First-principles data

compound, symmetry, case, functional, remark, result
K₃GaH₆, "Fm3̄m, No. 225", -, DFT (PBEsol), -, cell volume per atom 15.0 Å3/atom
HfTa3Si2, Fmm2, -, r2SCAN+SOC, doubtful: it includes the strain energy of another functional's geometry, formation energy from the elements -0.65 eV/atom
WV₂IrO₈, "Imm2, No. 44", -, DFT (r2SCAN), doubtful, compression modulus 248 GPa
Ti₂CuAl₄(112̄0) slab, "R3m, No. 160", 4.2-Å-thick slab, DFT (r2SCAN), "doubtful: the cells may differ in a second way, such as a distortion that only some of them made, so their differences needn't come from the stated change", density of states within about 0.2 eV of the Fermi energy 0.915 states/eV per atom
BaCu2P4, I4/mmm, -, PET-OMat-S (machine-learned potential), -, cell volume per atom 19.3 Å3/atom
Al₂SnI₂Br₄, "P1, No. 1", -, PET-OMAD-S+D3(BJ) (machine-learned potential), -, G_VRH 6.39 GPa; Young's modulus (Voigt–Reuss–Hill average) 16.59 GPa; maximum zone-centre phonon frequency ω_max of the modelled cell 457.3 1/cm; alloy formation enthalpy from the R3 parent compounds Al₂SnI₆ and Al₂SnBr₆ -1.645 meV atom⁻¹; ν_VRH 0.297
ZrO₂I₂, "P1̄, No. 2", -, HSE06+D3, -, calculated energy gap 3.24 eV
W₃MoGe₂Si₆, "C2/m, No. 12", "Ga-for-Si substitution (next to 3 Mo, 5 Si and 2 W), 1 of 18 replaced", DFT (PBEsol), -, substitution energy E_sub 0.55 eV
Ti₂In, "Cmcm, No. 63", -, DFT (PBEsol), -, density of states within about 0.4 eV of the Fermi energy 1.109 states/eV per atom
Pb₃S₂Se(010) slab, "P2₁/m, No. 11", 12.0-Å-thick slab, hybrid DFT (HSE06), -, E_vac − E_VBM 4.74 eV
In10Sn4Bi, I4/m, -, vdW-DF3-opt2, -, density of states within about 0.4 eV of the Fermi energy 0.438 states/eV per atom
NbW₃S₇Se, "Cm, No. 8", -, vdW-DF-C09, -, calculated energy gap 0.00 eV